- (101) surface of α-cristobalite SiO2 with an areal chlorine density of 4.9 nm⁻², reaction Mo(PhEt)2 → Mo(PhEt)* + PhEt (Mo(PhEt)2 = bis(ethylbenzene)molybdenum), 1.63 nm² cell, gas at 10 Pa: transition-state theory on optB88-vdW//r2SCAN+rVV10 (remark: r2SCAN+rVV10 missed its lab check on sticking probabilities; a higher saddle may lie on the way; a lower path may exist; an upper limit) Arrhenius activation energy of the reaction from the adsorbed state (250 °C) 2.44 eV, log10 of the rate constant of the reaction from the adsorbed state in s⁻¹ (250 °C) -10.0, log10 of the reaction probability per collision (250 °C) -20.6
- TiN(111), with a full layer of F in the places of the next N, reaction F* + HfCp(NMe2)3 → NMe2* + Hf(C5H5)F(NMe2)2 (HfCp(NMe2)3 = (cyclopentadienyl)tris(dimethylamido)hafnium), 0.93 nm² cell, gas at 10 Pa: transition-state theory on rev-vdW-DF2//r2SCAN+rVV10 (remark: this method missed its lab check on sticking probabilities; a lower path may exist; a structure isn't fully relaxed; crowded by its periodic images) log10 of the net rate per site in s⁻¹, ignoring competing reactions (150 °C) -31.3, log10 of the net rate per site in s⁻¹, ignoring competing reactions (250 °C) -26.4, log10 of the net rate per site in s⁻¹, ignoring competing reactions (350 °C) -23.1, log10 of the net rate per site in s⁻¹, ignoring competing reactions (450 °C) -20.7
- bare (111) face of copper, tricarbonyl(trimethylenemethane)ruthenium adsorbed, 0.88 nm² cell, gas at 10 Pa: transition-state theory on rev-vdW-DF2//r2SCAN+rVV10 (remark: this method missed its lab check on desorption; a lower, reacted state exists) log10 of the equilibrium fractional coverage by the intact molecule, ignoring reactions (250 °C) -13.1
- amorphous HfO2 surface with an OH density of 6.7 nm⁻², reaction [C4H9S]* + HfCp(OMe)3 → OMe* + [C4H9S]Hf(C5H5)(OMe)2 (HfCp(OMe)3 = (cyclopentadienyl)trimethoxohafnium) at a full inhibitor layer of butanethiol (bound by BuSH + OH* → C4H9S* + H2O; 3.3 per nm²), 1.19 nm² cell, gas at 10 Pa: transition-state theory on rev-vdW-DF2//r2SCAN+rVV10 (remark: not checked against measurements; from a constrained structure, not a true saddle; in the adsorbed product the ligand only bridges to the surface; one patch of a glass that a learned potential made; with estimated vibrations) log10 of the net rate per site in s⁻¹, ignoring competing reactions (150 °C) -6.1, log10 of the net rate per site in s⁻¹, ignoring competing reactions (250 °C) -6.3, log10 of the net rate per site in s⁻¹, ignoring competing reactions (350 °C) -6.5
- bare (0001) face of ruthenium, reaction Rh(acac)3 → C15H20O6Rh* + H* (by C-H scission; Rh(acac)3 = tris(acetylacetonato)rhodium) at a full inhibitor layer of aniline (bound by aniline → C6H6N* + ½ H2; 1.9 per nm²), 1.57 nm² cell: optB88-vdW//r2SCAN+rVV10 (remark: not checked against measurements) transition-state energy (relative to the separated reactants) -0.19 eV, activation barrier (from the adsorbed state) 0.98 eV, shift of the transition-state energy by the inhibitor (inhibited less uninhibited surface, each at its best site) 2.31 eV, reaction energy (from the separated reactants to the adsorbed products) -0.92 eV
- bare (110) face of tungsten, MoCl5 adsorbed on a full inhibitor layer of acetone (bound by acetone → C3H5O* + ½ H2; 4.7 per nm²), less one molecule per cell,, 1.48 nm² cell: r2SCAN+rVV10 (remark: the inhibitors move aside, over an unknown barrier) shortest distance from the molecule's Cl to the surface's W 2.40 Å, shortest distance from the molecule's Mo to the surface's W 2.81 Å, height of the precursor's Mo above the undisturbed layer's top heavy atom -0.8 Å, net Bader charge of the adsorbed molecule -1.51 e
- amorphous Al2O3 surface with an OH density of 7.2 nm⁻², reaction O-H* + SiMe2(C2H4CF3)(NMe2) → O-SiMe2(C2H4CF3)* + HNMe2 (SiMe2(C2H4CF3)(NMe2) = (dimethylamino)dimethyl(3,3,3-trifluoropropyl)silane), 1.11 nm² cell: rev-vdW-DF2//r2SCAN+rVV10 (remark: not checked against measurements; one patch of a glass that a learned potential made; the slab has a lower form) reaction energy (from the separated reactants to the adsorbed products) -1.89 eV, desorption energy of the gaseous product 0.80 eV